DFT results

## an O vacancy near the interface of amorphous SiO2 on amorphous InGaZnO4 (model 2), 5.4 Å into the amorphous SiO2 from interface 1, total charge 0, reaction: Si-Si + a free H atom → Si• + H-Si, or a bridge of H
LC-ωPBE results
remark: one path at one site in one model; the start was held apart, and is no minimum; a doubtful saddle; no saddle lies above both ends; not checked against measurements
forward reaction barrier: 0.00 eV

## a regular Si-Si bond near the interface of SiO2 on Si(001) (model 3), 1.6 Å into the Si from interface 1, total charge 0, reaction: Si-Si + HF → Si-F + H-Si
r²SCAN+rVV10 results
remark: one path at one site in one model; an end point may not be fully relaxed; not checked against measurements
forward reaction barrier: 1.78 eV
Ea,rev: 2.02 eV
energy difference between final and initial states, E_f − Ei: -0.24 eV

## O vacancy near the interface of SiO2 on the polar faces of 4H-SiC, 3.1 Å into the amorphous SiO2 from interface 1, the Si face, (0001), of 4H-SiC against SiO2, total charge 0, reaction: Si-Si + H2 → Si-H + H-Si
r²SCAN+rVV10 results
remark: one path at one site in one model; not checked against measurements
forward reaction barrier: 1.63 eV
Ea,rev: 2.47 eV
energy difference between final and initial states, E_f − Ei: -0.83 eV

## a Si dangling bond (backed by three Si) near the interface of SiO2 on Si0.75Ge0.25(001) strained to Si, 0.8 Å into the Si0.75Ge0.25 from interface 2, total charge +1, reaction: Si-H + H in a bond of the channel → bare Si + H2
HISS results
remark: one path at one site in one model; the H2 is bound to the site; the reactants have a lower arrangement; the same calculation in HSE06 missed its lab check
forward reaction barrier: 1.00 eV
energy difference between final and initial states, E_f − Ei: 0.56 eV

## three-Ga-backed N dangling-bond trap near Si3N4 on polar-face GaN, 0.8 Å into the GaN from interface 2, the N face, (000-1), of GaN against Si3N4, total charge 0, reaction: N• + H2 → N-H + H
HISS results
remark: one path at one site in one model; the released atom ends up bonded, not free; the reactants have a lower arrangement; not checked against measurements
forward reaction barrier: 0.17 eV

## Ge dangling bond with three Ge back-bonds in the near-interface region of Ge(001) covered by GeO2, 1.5 Å into the Ge from interface 2, total charge 0, reaction: Ge-H → bare Ge + H in a nearby bond
DFT-r2SCAN results
remark: one path at one site in one model; may include a change elsewhere in the stack; more than one step, with one saddle converged; not checked against measurements
forward reaction barrier: 1.63 eV